Within SCAN+rVV10, the K3OBr (100) surface (space group P4/mbm) (film thickness 10.9 Å) (remark: doubtful: it includes the strain energy of another functional's geometry) is found to have a surface energy of 0.3 J/m2.

Within DFT (PBEsol), the point defect Mn_Fe in NbFeRh6 (space group P4/mmm) (1 out of 4) is found to have a density of states within about 0.4 eV of the Fermi level of 0.876 states/eV per atom, a spin polarisation near the Fermi level of 14.58 %, a net spin moment of the cell of 13.88 μB and a largest spin moment on one atom of 3.226 μB.

Within DFT (r2SCAN), RuCo2Ni2 (space group C2/m) is found to have a volume of 11 Å³/atom.

Ca2GaGeAs (space group P21/m) was studied in MS0, where its calculated gap between filled and empty levels equals 0.000 eV.

The point defect As_Se (site 3 of 3) in ordered GeS0.5Se1.5 (space group Cm) (doped with 16.7% arsenic) was studied in DFT (r2SCAN), where its calculated widest gap near the Fermi level equals 0.816 eV and its calculated gap between filled and empty levels equals 0.816 eV.

Within DFT (r2SCAN), the point defect Hf_Ti in Ti2RuAu (space group P4/mmm) (1 out of 16) is found to have a lattice constant a of 3.065 Å, a lattice constant c of 6.772 Å, a mean distance from the doped site to its 13 nearest neighbours of 2.931 Å and a change in volume per atom of 1.071 %.

The point defect Nb_V in VPd2Cu (space group Fmmm) (1 out of 8) was studied in DFT (r2SCAN), where its density of states within about 0.4 eV of the Fermi level equals 0.641 states/eV per atom, its spin polarisation near the Fermi level equals 9.61 %, its net spin moment of the cell equals 1.133 μB and its largest spin moment on one atom equals 1.972 μB.

Within DFT (PBEsol), a neutral H interstitial in ZrCu2Sn (space group P63/mmc) (32-atom cell) is found to have a density of states within about 0.4 eV of the Fermi level of 0.361 states/eV per atom.

Within DFT (PBEsol), the Cd5SSe2Te2 (010) surface (space group Cm) (film thickness 8.8 Å) is found to have an ionization energy of 5.5 eV.

Within MS-PBEl, Ba3Sc2TaO9 (space group P-3m1) is found to have a density of states within about 0.4 eV of the Fermi level of 0.542 states/eV per atom.

Within MVS, the point defect Sc_Nb (6-fold site) in Nb3Si2 (space group P4/mbm) (1 out of 18) is found to have a density of states within about 0.4 eV of the Fermi level of 0.496 states/eV per atom.

A (10-10)-oriented slab of MgY3N (~8 Å slab cut parallel to {211} of the cubic parent structure, with Sc occupying the outermost Y sites) was studied in DFT (r2SCAN), where its calculated band gap equals 0.0 eV.

The point defect As_P (site 3 of 3) in La2Pd3AgP4 (space group P-4m2) (doped with 12.5% arsenic) was studied in HISS, where its density of states within about 0.4 eV of the Fermi level equals 0.233 states/eV per atom.

The (100) surface of TiRhCu2 (space group I4/mmm) (7.1 Å film) was studied in hybrid DFT (HSE06) (remark: doubtful: it includes the strain energy of another functional's geometry), where its surface energy equals 2.1 J/m2.

The point defect Ir_Sn in cubic tin telluride (1 out of 16) was studied in r2SCAN+rVV10 (remark: doubtful), where its net spin moment of the cell equals 1 μB and its largest spin moment on one atom equals 0.357 μB.

the Ca3CrN3 (001) surface (space group Cmcm) (film thickness 12.5 Å) was studied in hybrid DFT (HSE06) (remark: doubtful: it includes the strain energy of another functional's geometry), where its surface energy equals 0.8 J/m2.

The neutral point defect P_Sb (site 1 of 2) in In3P2Sb (space group P3m1) (48 atoms per supercell, pure elements as reference) was studied in DFT (r2SCAN), where its formation energy equals -0.5 eV.

The point defect Ag_Cu in Na3Cu2SbO6 (space group C2/m) (1 out of 6) was studied in DFT (r2SCAN) (remark: not the ground state), where its net spin moment of the cell equals 4 μB and its largest spin moment on one atom equals 0.664 μB.

Sc substituting for Ca in Ca2YPt9 (space group C2/m) (1 in 6) was studied in DFT (r2SCAN), where its substitution energy equals -0.1 eV.

Within DFT-LDA, P substituting for C in Ti6GaC (space group R-3) (1 in 4) (remark: doubtful: it includes the strain energy of another functional's geometry) is found to have a substitution energy of 0.7 eV.

the MgScPd4Ga2 (10-10) surface (space group R-3m) (film thickness 3.8 Å) was studied in hybrid DFT (HSE06), where its work function equals 3.7 eV.

Zn2In4Se7S (space group Pm) was studied in r2SCAN+D3(BJ) (remark: doubtful: it includes the strain energy of another functional's geometry), where its energy of mixing from ZnIn2S4 and ZnIn2Se4 in the R3m structure equals 3.069 meV/atom.

Within DFT (PBEsol), Mg4Rh3Cu (space group I4/mmm) is found to have a bulk modulus of 114 GPa.

the Mg2CdO3 (010) surface (space group Cc) (film thickness 10.1 Å) was studied in hybrid DFT (HSE06), where its surface energy equals 1.1 J/m2.